Crystal	Case	Functional	Remark	Result
(0001) surface of β-Si₃N₄ covered by 6.0 NH₂ and 6.0 NH per nm²	reaction N-H* + Ni(iPr-amd)2 → N-Ni(iPr-amd)* + HiPr-amd (first ligand exchange; iPr-amd = N,N'-diisopropylacetamidinato), periodic surface cell, 1.50 nm²	rev-vdW-DF2//r2SCAN+rVV10	not checked against measurements; its electronic state is in doubt	energy of the separated products relative to the separated reactants 0.61 eV; desorption energy E_des (gaseous product) 0.74 eV
LaAlO₃ in the amorphous state	reaction Al-O + HF → Al-F + H-O of one molecule with one Al-O bond, lowest among the bonds of this kind examined	rev-vdW-DF2 on r2SCAN+rVV10 geometries	the same calculation in r2SCAN+rVV10 missed its lab check on reaction energies; a learned potential made the glass; the search is unsure in glasses with a metal; the attacked bond doesn't fully break	energy change on reaction, starting from the free gas and the gas-free glass (negative when favoured) -1.78 eV
reaction ZrCl4* + Al* → ZrCl3* + AlCl* on Al-terminated D023-ZrAl3(110)	-	optB88-vdW//rev-vdW-DF2	this method puts whole depositions too far uphill	energy of reaction with all species adsorbed separately 0.82 eV
surface decomposition of CH₃CH₂CH* to CH₃CH₂C* + H* on the Si termination of Mo₅Si₃(110)	-	r2SCAN+rVV10//rev-vdW-DF2	not checked against measurements	energy of reaction with all species adsorbed separately -0.37 eV
Al₃O₃N in the amorphous state	reaction Al-O + HCl → Al-Cl + H-O of one molecule with one Al-O bond, one site selected as typical, initial bond length 1.72 Å, attacked Al linked to 3 O and 1 N, leaving-group O to 3 Al at 109° and 144° to the bond being broken	rev-vdW-DF2 on r2SCAN+rVV10 geometries	the same calculation in r2SCAN+rVV10 missed its lab check on reaction energies; a learned potential made the glass; other bonds change too; the search is unsure in glasses with a metal; the molecule falls apart with no barrier; the attacked bond doesn't fully break	energy change on reaction, starting from the free gas and the gas-free glass (negative when favoured) 2.82 eV
amorphous SiC:H dielectric whose H atomic fraction is 42% (represented by Si₄₀C₄₄H₆₀)	reaction Si-H + H2S → Si-SH + H2 of one molecule with one Si-H bond, at one 1.49 Å Si–H bond selected for a low transition-state energy, attacked Si coordinated by 1 H and 3 C, leaving H by 1 Si	r2SCAN on r2SCAN+rVV10 geometries	the same calculation in r2SCAN+rVV10 missed its lab check on reaction energies; the glass is a bond-switching model	overall reaction energy from the separated molecule and glass to the reacted glass and gaseous by-product (negative if exothermic) -0.14 eV
elementary step CH₂CH₂N(CH₂)CH₂* + * → CH₂CH₂NCH₂* + CH₂* on Al-terminated Ni₂Al₃(101̄1)	-	rev-vdW-DF2	not checked against measurements	energy of reaction with all species adsorbed separately -0.52 eV
the reaction H2O* → OH* + H* on Rh(211) precovered with 5.6 Cl per nm²	1.07 nm² cell	RPBE//rev-vdW-DF2	not checked against measurements	energy of reaction with all species adsorbed separately 0.54 eV
wurtzite ZnO(0001) with a bridging hydroxyl coverage of 5.6 OH/nm²	reaction O-H* + InCp → O-In* + CpH (first ligand exchange), periodic surface cell, 1.08 nm²	HSE06-D3(BJ)//r2SCAN+rVV10	not checked against measurements; the polar slab has an unscreened field	energy of the separated products relative to the separated reactants -0.02 eV; E(adsorbed products) − E(separated reactants), before desorption -0.53 eV; desorption energy E_des (gaseous product) 0.51 eV
elementary step Mo(CH₂CHCH₂)₃(CH₂CHCH)* → Mo(CH₂CHCH₂)₃* + CH₂CHCH* on Mo(110) at an O precoverage of 9.1 nm⁻²	cell cross-section 1.75 nm^2	RPBE//rev-vdW-DF2	this method puts whole depositions too far uphill	energy of reaction with all species adsorbed separately -0.68 eV
the reaction RuCl2(CO)3* + AlH2* → RuCl(CO)3* + AlH2Cl* on Al/Ru-terminated RuAl(110)	-	r2SCAN+rVV10//rev-vdW-DF2	this method puts whole depositions too far uphill; the slab's lower magnetic state isn't used	energy of reaction with all species adsorbed separately -1.75 eV
4H-SiC(0001̄) surface with each topmost C atom terminated by one H atom	etch step (*Si)3CH + F2(g) → (*Si)2CHF + *SiF (F2 breaking the C-Si back bond), supercell cross-section 0.98 nm²	rev-vdW-DF2//r2SCAN+rVV10	not checked against measurements; on the hexagonally stacked one of this polytype's two terraces	E(product) − E(separated reactants) -1.99 eV
OH-covered a-SiO₂ with 4.1 OH sites per nm²	reaction O-H* + O-In(OH)2* → (O)2In(OH)* + H2O (condensation; following O-H* + InMe3 → O-InMe2* + CH4 and then O-InMe2* + H2O → O-InMe(OH)* + CH4 and then O-InMe(OH)* + H2O → O-In(OH)2* + CH4; the grafted In is bonded to one O and one OH of the surface), slab area 1.45 nm² per cell	HSE06-D3(BJ)//r2SCAN+rVV10 with a CCSD(T) cluster correction	not checked against measurements; one patch of a glass that a learned potential made	energy of the separated products relative to the initial state 0.95 eV; energy change to the adsorbed products, before desorption 0.08 eV; desorption energy of the gaseous byproduct 0.87 eV
adsorbate-free W(110)	reaction F* + SiMe3* → SiMe3F (ligand's removal by a reducing agent's fragment; following SiMe3F → SiMe3* + F*; the grafted Si is bonded to three W of the surface), periodic surface cell, 1.13 nm²	rev-vdW-DF2//r2SCAN+rVV10	not checked against measurements; other bonds change too	E_rxn to fully separated products 1.05 eV; energy of reaction to the adsorbed products (desorption not included) 0.10 eV; desorption energy E_des (gaseous product) 0.95 eV
Langmuir–Hinshelwood reaction of Ir(acac)* with H* to Ir* + Hacac* on the Ir(100) facet	Hacac: acetylacetone (enol), acac: acetylacetonate	optB88-vdW//rev-vdW-DF2	this method puts whole depositions too far uphill	energy of reaction with all species adsorbed separately 0.20 eV
reaction Ti(CH2)(CH3)Cp2* → Ti(CH3)Cp2* + CH2* on Si/Ti-terminated C54-TiSi2(131) (axes a < b < c)	-	RPBE//rev-vdW-DF2	this method puts whole depositions too far uphill; an adsorbate's ring lies on the surface, and has nearly left its metal	energy of reaction with all species adsorbed separately -1.41 eV
decomposition of adsorbed SiF₃CH₃ to adsorbed CH₃ and adsorbed SiF₃ on the Pt(111) surface	-	rev-vdW-DF2	not checked against measurements	energy of reaction with all species adsorbed separately -0.80 eV
low-k organosilicate glass (SiCOH) with a 1:1 CH3:Si ratio (Si₂₂C₂₂O₃₃H₆₆ supercell)	reaction Si-CH3 + HBr → Si-Br + CH4 of one molecule with one Si-CH3 bond, typical single bond (1.84 Å), attacked Si coordinated by O (1.62, 1.63, 1.63 Å) and C (1.84 Å), leaving C with 3 H and 1 Si neighbours at 111°, 111° and 111° to the bond	r2SCAN on r2SCAN+rVV10 geometries	the same calculation in r2SCAN+rVV10 missed its lab check on reaction energies; the glass is a bond-switching model	overall reaction energy from the separated molecule and glass to the reacted glass and gaseous by-product (negative if exothermic) -0.99 eV
reaction Zr(cyclo[CCHCHCHCH])(Cp)* → Zr(Cp)* + cyclo[CCHCHCHCH]* on Si-terminated ZrSi2(021) (axes c < a < b)	-	rev-vdW-DF2	this method puts whole depositions too far uphill	energy of reaction with all species adsorbed separately 0.41 eV
Ge(111), with one H on each top Ge atom	etch step (*Ge)GeBr3 + Br2(g) → *GeBr + GeBr4(g) (Br2 breaking the last Ge-Ge back bond), 1.25 nm² cell	HSE06-D3(BJ)//r2SCAN+rVV10	not checked against measurements	ΔE_rxn with reactants and products at infinite separation -1.41 eV
the reaction Si3H8* → SiH3SiH2* + SiH3* on Si-terminated tetragonal WSi2(112) precovered with 12.9 O per nm²	1.24 nm² cell	r2SCAN+rVV10//rev-vdW-DF2	not checked against measurements; the surface itself rearranges; it may split as it lands; may include a further rebuilding of the surface	energy of reaction with all species adsorbed separately 0.17 eV
NH₃* dissociation to NH₂* and H* on the PhEt-covered Ru(101̄5) surface (1.8 PhEt/nm²)	1.69 nm² cell, PhEt: ethylbenzene	RPBE//rev-vdW-DF2	not checked against measurements	energy of reaction with all species adsorbed separately -0.51 eV
the reaction SiClI2* → SiClI* + I* on Co/Si-terminated CoSi2(110)	-	r2SCAN+rVV10//rev-vdW-DF2	not checked against measurements	energy of reaction with all species adsorbed separately -0.39 eV
surface decomposition of CH₂C(CH₂)NH* to CH₂C(CH₂)N* + H* on the Al termination of NiAl(100)	-	r2SCAN+rVV10//rev-vdW-DF2	not checked against measurements	energy of reaction with all species adsorbed separately -0.65 eV
decomposition of N,N′-dimethylacetamidinate (Me-amd*) to CH₃NC(CH₃)NCH₂* + H* on Cu(111)	Me-amd: N,N'-dimethylacetamidinate	RPBE//rev-vdW-DF2	not checked against measurements	energy of reaction with all species adsorbed separately 0.85 eV
reaction H₂* → 2 H* on Al/Sc-terminated Al₃Sc(111) precovered with 8.6 CH₃ per nm²	cell cross-section 1.16 nm^2	optB88-vdW//rev-vdW-DF2	not checked against measurements	energy of reaction with all species adsorbed separately -0.65 eV
the reaction CH3NH2* → CH3* + NH2* on Al/Cu-terminated θ-CuAl2(101)	-	r2SCAN+rVV10//rev-vdW-DF2	not checked against measurements	energy of reaction with all species adsorbed separately -0.88 eV
fluorinated rutile SnO₂(110) surface with F coverage of 9.3 nm⁻²	ligand transfer F* + Hacac → acac* + HF, which hands acac to a top Sn atom (originally bonded to 5 O and 1 F), 1.29 nm^2 surface supercell	rev-vdW-DF2//r2SCAN+rVV10	not checked against measurements; its electronic state is in doubt; sensitive to the slab's thickness; the product has a lower form	ΔE (separated reactants → separated products) 0.22 eV
the reaction Mo(NH3)(PF3)5* → Mo(NH3)(PF3)4* + PF3* on Mo/N-terminated β-Mo2N(001)	-	r2SCAN+rVV10//rev-vdW-DF2	this method puts whole depositions too far uphill	energy of reaction with all species adsorbed separately -2.08 eV
decomposition of Hf(CH₃)* to Hf* + CH₃* on Si-terminated HfSi(210), axes b < c < a	-	optB88-vdW//rev-vdW-DF2	this method puts whole depositions too far uphill	energy of reaction with all species adsorbed separately 1.10 eV
SiClOCH(CH₃)₂* → SiOCH(CH₃)₂* + Cl* on Si/Ti-terminated Ti₅Si₃(0001)	-	rev-vdW-DF2	not checked against measurements; the program warned about an electronic state	energy of reaction with all species adsorbed separately -0.81 eV
bare (110) facet of GaSb	etch step (*Cl)(*SbCl)GaCl2 → the surface without it + GaCl3(g) (GaCl3 leaving; once the site has reacted with 3 Cl2), 1.58 nm^2 surface supercell	RPBE//r2SCAN+rVV10	not checked against measurements; other bonds change too	ΔE to the separated products -0.78 eV; desorption energy of the product molecule 0.35 eV